Calculated properties

wurtzite Al₀.₆₇Sc₀.₃₃N in which Si replaces 8.33% of the cations and C replaces 8.33% of the anions, zero stress, one Al₂₈Sc₁₆Si₄C₄N₄₄ SQS supercell, coherent switching path through the planar layered-hexagonal structure by GGA-PBEsol (remark: the same calculation in r2SCAN+rVV10 missed its lab check; real films switch at far lower fields) → intrinsic switching field from the maximum slope of the energy path, forward 11.7 MV/cm, Ec,int from the path's maximum slope, backward direction 11.1 MV/cm
hexagonal ZrB₂ in P6/mmm, Ag_B defect by RPBE on r²SCAN geometries (remark: not checked against measurements; may not be converged with the cell's size) → solution energy of Ag relative to bulk Ag and bulk B 5.54 eV
adsorbed titanium cluster of 3 atoms on clean distorted cubic TaN(100), most favorable adsorption geometry found, cluster unreacted with the surface by GGA-PBEsol (remark: the same calculation in r2SCAN+rVV10 missed its lab check; the intact adatom is only metastable; rests on an intact structure that is metastable against reacting with the surface; a soft, vacancy-free slab, unlike the real crystal) → cluster binding energy per atom vs. separated adatoms on the surface (positive = bound) 0.79 eV, adatom detachment energy (one atom, final state an isolated adatom) 1.11 eV
amorphous indium zinc oxide with an atomic In:Zn ratio of 5:1, O atom (neighbours In at 2.08 Å (which has 5 O), In at 2.12 Å (5 O), In at 2.24 Å (6 O), In at 2.27 Å (6 O); 3.43 Å from the defect) at an O vacancy (charge +2; the missing O was bonded to 4 In; nearest metals In at 2.3 Å, In at 2.5 Å, In at 2.6 Å, In at 2.7 Å and Zn at 3.2 Å) by r²SCAN with half a core hole (remark: such values missed their lab check; a learned potential made the glass) → O K-edge NEXAFS onset shift referenced to the same atom without the defect -0.36 eV, O K-edge NEXAFS centroid shift referenced to the same atom without the defect 0.49 eV
bare Si₀.₅Ge₀.₅(100) with buckled dimers (p(2×2)), etch step (*Ge)(*Si)(*SiI)GeI → (*Ge)(*Si)GeI2 + *Si (I moving from its neighbour; once the site has reacted with 1 I2), simulation cell of 1.22 nm² by HSE06-D3(BJ)//r²SCAN+rVV10 (remark: r2SCAN+rVV10 missed its lab check on barriers; a higher saddle may lie on the way; one random arrangement of the alloy; other bonds change too; the product isn't quite the equation's; the saddle covers only a later part of the step; the saddle covers only part of the step) → reverse barrier 0.10 eV
a-In–Ga–Zn–O with cation ratio In:Ga:Zn = 5:1:3, O atom (bonded to 1 In, 1 Ga and 1 Zn; 2.66 Å from the defect) at an O vacancy (charge 0; the missing O was bonded to 2 In, 1 Ga and 1 Zn; nearest metals In at 1.7 Å, In at 1.9 Å, Zn at 2.6 Å, Ga at 3.2 Å and Ga at 3.3 Å) by r²SCAN (remark: not checked against measurements; a learned potential made the glass; with the core hole its sign may differ) → ΔEB(O 1s, initial state) with respect to the pristine-film O average 0.57 eV, initial-state oxygen 1s core-electron binding energy minus that of the same atom without the defect 0.24 eV
bare (111)-oriented iridium surface, C atom (bonded to 3 H and N; one of 8 alike) of intact adsorbed Zr(NMe2)4, at a coverage of 0.98/nm² by r²SCAN ΔSCF on r²SCAN+rVV10 geometries (remark: not checked against measurements) → core-level C 1s binding-energy shift (relative to C bonded to 3 H and N in gaseous Zr(NMe2)4, a mean over 8 such atoms, after adding the adsorbate-free surface's work function) -0.69 eV, initial-state part of the C 1s shift (relative to C bonded to 3 H and N in gaseous Zr(NMe2)4, a mean over 8 such atoms, after adding the adsorbate-free surface's work function) 1.59 eV, final-state (screening) part of the C 1s shift (relative to C bonded to 3 H and N in gaseous Zr(NMe2)4, a mean over 8 such atoms, after adding the adsorbate-free surface's work function) -2.28 eV
a-In–Ga–Zn–O with cation ratio In:Ga:Zn = 3:2:1, In atom (bonded to 6 O at 2.06 to 2.21 Å), quenched sample no. 7, free of defects by LAK on r²SCAN geometries (remark: such values missed their lab check, which had only other elements; a learned potential made the glass) → ¹¹⁵In quadrupole coupling C_Q (eQV_zz/h) 137 MHz
vapor-phase conversion of SiHCl(CH₂CH₃)₂ and Zn(C₂H₅)₂ into SiH(CH₂CH₃)₃ and Zn(C₂H₅)Cl by exchange of ligands by PW6B95-D3(BJ)//ωB97X-D3(BJ) (remark: not checked against measurements) → heat of reaction ΔH at 298 K -60.0 kJ mol⁻¹
N on O's site with added H near the interface of amorphous Al2O3 on β-Ga2O3(-201), 3.3 Å inside β-phase Ga₂O₃ from interface #1 by HISS (remark: one site in one model; a metastable level in HSE06; the passivant doesn't stay bonded at the defect; includes a wider rearrangement of the stack; an unsure charge correction; its depth differs with its charge; the same calculation in HSE06 missed its lab check) → (+5/+4) charge-state transition level above the valence-band edge of β-Ga₂O₃ 1.59 eV
W in Im-3m, ordered Pt-for-W substitution (1 per 16 W sites), neutral W₁₅Pt supercell, space group Pm-3m, uniaxial tension along [100], transverse stresses relaxed by r²SCAN → d(W–W) (most elongated W–W bond, tensile strain ε = 0%) 3.199 Å, d(W–W) (most elongated W–W bond, tensile strain ε = 1%) 3.234 Å, d(W–W) (most elongated W–W bond, tensile strain ε = 2.5%) 3.286 Å, d(W–W) (most elongated W–W bond, tensile strain ε = 5%) 3.377 Å, d(W–W) (most elongated W–W bond, tensile strain ε = 7.5%) 3.469 Å, d(W–W) (most elongated W–W bond, tensile strain ε = 10%) 3.569 Å
As_Si substitutional defect at the (114) symmetric [1-10]-tilt grain boundary in C11b WSi₂, solute swapped for a Si atom 3.5 Å from the plane of the boundary, one per 0.82 nm² of boundary area by r²SCAN (remark: not checked against measurements) → energy of the segregated solute minus that of the solute on a substitutional site in bulk WSi₂ -0.20 eV
tetragonal SrTiO3 in I4/mcm, Zn on Ti's site, charge -1, spin 1/2, about C1 symmetry, nucleus: O with 1 Ti at 1.96 Å, 1 Zn at 2.15 Å and 3 Sr at 2.51 to 3.01 Å, with the most spin by HSE (remark: this charge is never the stable one; some of the distortion may be the host's own) → p-orbital spin population in the atom's PAW sphere 0.445 electrons
amorphous indium zinc oxide with an atomic In:Zn ratio of 1:3, interstitial H (charge -1; with two electrons trapped on metals) by r²SCAN (remark: not checked against measurements; a learned potential made the glass; without the cell's charged background, about 0.2 eV higher per unit of positive charge; with the core hole its sign may differ; most sites may ionize in a larger cell; most sites include a lasting rearrangement of the glass; most sites are probably less stable than at charge +1) → initial-state O 1s BE shift (avg. over non-OH O within 4 Å of the defect vs. same atoms without it, avg. of 29 sites) -0.07 eV, O 1s core-level shift ΔEB in the initial-state approximation, averaged over O within 4 Å of the defect excluding hydroxyl groups and referenced to those atoms without the defect (lowest value among 29 sites) -0.25 eV, maximum over 29 defect sites of the mean initial-state O 1s core-level binding-energy shift of non-hydroxyl O atoms within 4 Å of the defect, relative to the same atoms without the defect 0.16 eV
bixbyite Y₂O₃, N_O-Al_Y, charge -1, C1 symmetry, local vibrational mode: the only one found about its light atoms by r²SCAN (remark: its lab check passed, but had no case like this; may lie within the host's longitudinal optical band) → ν_harm(¹⁵N) − ν_harm(¹⁴N) for isotopic substitution of the defect N -3.2 cm-1
a-InGaZnO₄ (cooling rate 3 K/ps), Zn atom (bonded to 4 O at 1.92 to 2.07 Å), quenched sample no. 6, free of defects by r²SCAN with semicore states (remark: such values missed their lab check; a learned potential made the glass) → nuclear quadrupole coupling constant C_Q of ⁶⁷Zn 21.9 MHz
ligand-transfer intermediate in the gas-phase reaction Co(CH₂CHCH₂)(CO)₃ + SiCl₄ → CoCl(CO)₃ + SiCl₃CH₂CHCH₂, singlet spin state, its reacting bonds limited to the old cobalt–carbon and the new cobalt–chlorine by r²SCAN-D4//ωB97X-D3(BJ) (remark: not checked against measurements) → relative enthalpy at 298 K (vs. separated reactants) 143.7 kJ mol⁻¹
cubic Ni₃Si in Pm-3m, randomly distributed substitutional Ni on Si sites, 23% Si-site defects, equivalent to 5.8 in every 100 lattice sites, spins initialized ferromagnetically by LDA on PBEsol geometries → mean absolute local magnetic moment 0.08 μB, maximum absolute atomic magnetic moment 0.35 μB
α-cristobalite SiO2(101) with 4.9 single silanols per nm², C atom (in C6H16O4V; bonded to 3 H and C; one of 4 alike) of the adsorbed product of the step O-VO(OiPr)2* + H2O → O-V(OH)2(OiPr)2* (earlier: VO(OiPr)3 binds at O-H and loses OiPr as iPrOH), coverage 0.61 per nm² by PBEsol ΔSCF on r²SCAN+rVV10 geometries (remark: not checked against measurements; the product may have lower forms) → core-level C 1s binding-energy shift (relative to C bonded to 3 H and C in gaseous VO(OiPr)3) -0.23 eV
wurtzite AlN in P6₃mc, Hf_Al-Hf_Al, net charge -2 e by r²SCAN → Bader charge of one N atom 1.6 Å from the defect center -2.14 e, Bader charge of one Al atom 2.4 Å from the defect center 2.30 e, Bader charge of one Al atom 2.5 Å from the defect center 2.38 e, N Bader charge averaged over 2 atoms located 2.6 Å from the center of the defect -2.27 e, N Bader charge averaged over 2 atoms located 2.7 Å from the center of the defect -2.29 e, Bader charge of one Al atom 3.1 Å from the defect center 2.39 e
amorphous In-Zn oxide (In:Zn = 2:1), O atom (neighbours Zn at 1.97 Å (which has 4 O), In at 2.09 Å (3 O), In at 2.31 Å (6 O), In at 2.40 Å (5 O); 3.37 Å from the defect) at an O vacancy with one H 2.7 Å away (charge 0; as H on metal; the missing O was bonded to 3 In; the metals nearest to the vacant site are In at 1.7 Å, Zn at 2.4 Å, In at 2.5 Å, Zn at 2.5 Å and Zn at 3.2 Å) by r²SCAN (remark: a learned potential made the glass; the structure isn't a minimum in HSE06; it may ionize in a larger cell; this form is never the stable one in HSE06) → local s spin magnetization inside the PAW sphere 0.003 electrons, p-orbital spin population in the atom's PAW sphere 0.065 electrons
a-ZrO₂ on a-Al₂O₃, O atom (bonded to 3 Zr at 2.09 to 2.21 Å; 2.5 Å from the defect's centre; 2.7 Å into the amorphous ZrO2 from the interface) at an O vacancy (charge -2; 4.2 Å into the amorphous ZrO2 from the interface) in a stack by r²SCAN ΔSCF on HSE06 geometries (remark: atoms' shifts narrowly missed their lab check; one small model of the interface) → O 1s chemical shift relative to the same atom in the absence of the defect -0.42 eV
a-In–Ga–Zn–O with cation ratio In:Ga:Zn = 2:3:1, O atom (neighbours Ga at 1.86 Å (which has 5 O), Ga at 1.90 Å (4 O), In at 2.12 Å (6 O)), defect-free quenched configuration #6, spectral broadening 1 eV, measured ZnO peak used as the energy calibration standard by r²SCAN with a full core hole (remark: not checked against measurements; a learned potential made the glass) → absolute height of the 1st of 3 peaks in the oxygen K-edge absorption spectrum 1.31 Mb, O K-edge XAS peak cross-section (peak 2 of 3) 0.70 Mb, peak absorption cross section σ_peak at the oxygen K edge (3rd peak out of 3) 0.72 Mb
a single Sn adatom on Mo(100) by GGA-PBEsol → adatom–surface-atom exchange energy 0.562 eV